Computed values

amorphous InGaZnO4 of low density (5.53 g/cm³), 24 Ga atoms, defect-free, quenched sample 3 by r2SCAN (remark: not checked against measurements; a learned potential made the glass) -> mean initial-state ΔEB(Ga 1s) for the 19 sites with Ga–O coordination number 4 (zero at the mean of all Ga sites) -0.04 eV, mean initial-state ΔEB(Ga 1s) for the 5 sites with Ga–O coordination number 5 (zero at the mean of all Ga sites) 0.14 eV